Calculated properties

| formula | symmetry | case | method | magnetization M [μ_B/atom] | experiment |
|---|---|---|---|---|---|
| Sr3LaFeO6 | R-3c | - | r2SCAN meta-GGA | 0.0 | - |
| SrCoPO2 | P4/mmm | - | revPBE | 0.2 | - |
| PdNi7 | Pmmm | ε_biax = +1.5% in the (001) plane | GGA-PBE | 0.6 | - |
| Mn2Ni4InSb | R-3m | - | GGA-PBE | 1.0 | - |
| LuMnCo | Imma | on the lattice of ScMnCo | GGA-PBEsol | 0.4 | - |
| CoFe2 | Cmmm | - | PW91 | 2.3 | - |
| Au2NiFeF7 | Imma | - | PBE+U | 0.3 | - |
| CoFe | I41/amd | - | GGA-PBE | 2.0 | CoFe (CsCl type (B2), Pm-3m): saturation moment per atom 2.35 μB (atomically ordered) |
| Fe2PtNi | Cmmm | (010)-plane biaxial strain: -3%, cell clamped out of plane | GGA-PBEsol | 1.5 | - |
| WCo | Pm-3m | - | GGA-PBEsol | 0.0 | - |
| FePtPdNi | Pmmm | ε_biax = +1.2% in the (100) plane | GGA-PBEsol | 1.2 | - |
| BaMnO3 | P6_3cm | under uniaxial strain of +1% in the [0001] direction, other dimensions fixed | GGA-PBEsol | 0.6 | - |
| CuCoPtNi | Pmmm | ε_biax = +1.5% in the (100) plane | r2SCAN meta-GGA | 0.8 | - |
| SrMn2As2 | P-3m1 | spins ferromagnetic | DFT-LDA | 0.9 | - |
| TiPtSe2Te2 | P-3m1 | under an applied pressure of 4 GPa | HSE06 hybrid DFT | 0.1 | - |
| CrAsSe4 | - | 2D sheet, biaxial strain ε∥ = +3% | DFT-LDA | 0.3 | - |